DFT results

Calculations on SiSn (Fm-3m) with PBEsol yield an electronic DOS in a window of about ±0.2 eV centered on the Fermi energy of 0.542 states/eV per atom and a mean magnitude of the group velocity on the Fermi surface of 12.94 10⁵ m/s.